Simulation summary

[r2SCAN+rVV10] V2NbLaSe5 (No. 63): highest magnetic moment on any atom = 2.42 Bohr magnetons, magnetization = 0.00 T, energetic preference for ferromagnetism over the lowest-lying alternative ordering = -77 meV per magnetic atom
[PBEsol+DMFT at 600 K with a fixed double counting, paramagnetic] TiCrGe (P-62m), double counting: fixed, kelvin: 600: DMFT spectral gap in the paramagnetic state = 0.0 eV, DMFT mass enhancement = 2.70, DMFT electronic specific heat coefficient per formula unit = 43.6 mJ/(mol K²), long-time μ_loc (DMFT) = 1.70 Bohr magnetons, DMFT instantaneous local magnetic moment = 2.61 Bohr magnetons
[r²SCAN] Mn2Si3O8 (P-1): formation enthalpy = -2.65 eV atom⁻¹
[r²SCAN] W3TiSi2 (No. 42): formation enthalpy = -0.32 eV atom⁻¹